PBEsol ΔSCF on r2SCAN+rVV10 geometries run on Si(100)-(2×1) with two F atoms per dimer, one at each end, Sn atom (in C6H18N3Sn; bonded to 3 N, and to F of the surface) of reacted Sn(NMe2)4 (split into C6H18FN3Sn (with F from the slab, with no bond to the surface) and C2H6N (on Si)), adsorbate coverage of 0.85 per nm² (remark: its lab check passed, but had no case like this; its calibration, in a metal, may not carry over; other products may be lower) finished: core-level Sn 3d5/2 binding energy (from the vacuum level of the adsorbate-free surface, calibrated to one measured line) = 492.33 eV
HSE06 ΔSCF on r2SCAN+rVV10 geometries run on hydroxylated monoclinic HfO2(-111), with 2.3 terminal OH and 2.3 bridging OH per nm², Sn atom (in C4H13N2OSn; bonded to 2 N and O, and to 2 O of the surface) of the adsorbed product of the step O-Sn(NMe2)3* + H2O → O-Sn(NMe2)2(OH)* + HNMe2 (earlier: Sn(NMe2)4 binds at O-H and loses NMe2 as HNMe2), coverage 0.76 per nm² (remark: its lab check passed, but had no case like this; its calibration, in a metal, may not carry over; the product may have lower forms) finished: core-level Sn 3d5/2 binding energy (from the vacuum level of the adsorbate-free surface, calibrated to one measured line) = 491.79 eV
HSE06 ΔSCF on r2SCAN+rVV10 geometries run on InGaZnO4 (amorphous, 6.9 surface OH per nm²), Sn atom (in C4H13N2OSn; bonded to O and 2 N, and to 3 O of the surface) of the adsorbed product of the step O-Sn(NMe2)3* + H2O → O-Sn(NMe2)2(OH)* + HNMe2 (earlier: Sn(NMe2)4 binds at O-H and loses NMe2 as HNMe2), adsorbate coverage of 0.86 per nm² (remark: its lab check passed, but had no case like this; one small patch, and a learned potential made the glass; the surface is metastable, as it has a lower form; its calibration, in a metal, may not carry over; the product may have lower forms) finished: core-level Sn 3d5/2 binding energy (from the vacuum level of the adsorbate-free surface, calibrated to one measured line) = 490.90 eV